Computed values

| Crystal | Space group | Case | Theory | Calculated band gap E$_{g}$ [eV] |
|---|---|---|---|---|
| ReSeTe | Pm, No. 6 | - | rVV10 | 0.00 |
| PdIrHf$_{2}$ | I4/mmm, No. 139 | - | PBEsol | 0.00 |
| MgZnHfO4 | Imma | - | HSE06 | 5.07 |
| Co$_{2}$CaSiSb | I4mm, No. 107 | - | r²SCAN+rVV10 | 0.00 |
| ZrTa$_{2}$AsP$_{2}$ | Amm2, No. 38 | - | r²SCAN+SOC | 0.00 |
| Ag$_{3}$Ru$_{5}$ | Amm2, No. 38 | with the lattice vectors of Ru$_{5}$Rh$_{3}$ | r²SCAN+SOC | 0.00 |
| Ga$_{2}$Li$_{2}$SSe$_{3}$ | C2, No. 5 | - | PBEsol | 2.29 |
| sulphur trioxide (SO$_{3}$) | P2$_{1}$/c, No. 14 | - | HSE06+D3(BJ) | 7.78 |